Computed values

| Crystal | System | Theory | Remark | net Mo growth per cycle at 200 °C [atoms/nm²] | net Mo growth per cycle at 400 °C [atoms/nm²] |
|---|---|---|---|---|---|
| thermal ALD of Mo on Mo(110) from Mo(CH2CHCH2)4, then CH3CH2I, then H2 | doses: 10 Pa for 2 s then 100 Pa for 10 s then 100 Pa for 10 s, with 5 s purges | a mean-field microkinetic model on r²SCAN+rVV10//rev-vdW-DF2 (worse than guessing on published processes) | this model missed its lab check; the precursor already loosens a ligand as it lands; the model has no sink for the precursor's carbon, so any that stays limits growth; no growth of Mo, with solid MoC favoured; that may be false, as this functional puts deposition too far uphill | 0.00 | 0.020 |